[optB86b-vdW] parallel-stacked bilayer WS2 in AbA BcB registry, -2% in-plane biaxial strain, sites labeled bottom to top, uppercase for anions and lowercase for cations (remark: not checked against measurements; sensitive to the choice of valence shells): interlayer distance between facing atomic planes = 3.097 Å
[r2SCAN+rVV10] a bilayer of α-In2Se3 (fourfold side up) on α-In2Se3 (fourfold side down) in AbBcA BaCcB stacking, at +2% biaxial strain, sites lettered from the bottom, anions in capitals (remark: not checked against measurements): interlayer distance between facing atomic planes = 3.018 Å, out-of-plane potential difference (top minus bottom, in vacuum) = 17.2 mV, interlayer shear mode of rigid layers = 13.1 cm-1, rigid-layer LBM frequency = 21.7 cm-1, average electrostatic potential at the top-layer atoms relative to the bottom-layer atoms = 17.0 mV, sheet density of electrons donated by the lower layer to the upper layer = -0.80 ×10¹² cm⁻²